Computed values

A-type La2O3, point defect Ge(La), charge 0, spin 1/2, about C3v symmetry, nucleus: La with 7 O at 2.38 to 2.76 Å, 5.22 Å from the atom with the most spin, mean of 3 alike
functional: DD-PBE0 on HSE06 geometries
remark: this charge is never the stable one; the isotropic part lacks core polarization
isotropic ¹³⁹La hyperfine coupling a: 8.61 MHz
axial ¹³⁹La hyperfine coupling b (A∥ = a + 2b): 0.17 MHz